Simulation summary

* orthorhombic CuKS (#62): r2SCAN+rVV10 (remark: without LO-TO splitting) highest optical phonon frequency at Γ 425 cm-1
* Sc4In2O9 (P-3c1), electrons: HSE06+SOC S (300 K, doping 1e+18 cm⁻³) -400 μV K⁻¹, S (300 K, doping 1e+19 cm⁻³) -210 μV K⁻¹, S (300 K, doping 1e+20 cm⁻³) -70 μV K⁻¹
* Sr6Sc2Al4O15 (C2): r2SCAN meta-GGA piezoelectric stress coefficient e_33 maximized over crystal orientation 0.54 C m⁻², piezoelectric coefficient d_33 maximized over crystal orientation 3.3 pC/N, maximum shear piezoelectric coefficient d 5.8 pC/N, hydrostatic charge coefficient d_h (absolute value) 2.7 pC/N, highest longitudinal piezoelectric coefficient g 23.3 mV m/N, maximum thickness-mode electromechanical coupling coefficient k_t² 1.0 %
* trigonal Ca2SrS3 (#164): r2SCAN meta-GGA phonon free energy at 50 K 34 meV atom⁻¹, phonon free energy at 100 K 32 meV atom⁻¹, phonon free energy at 200 K 16 meV atom⁻¹, phonon free energy at 298 K -10 meV atom⁻¹, phonon free energy at 600 K -133 meV atom⁻¹, phonon free energy at 1000 K -355 meV atom⁻¹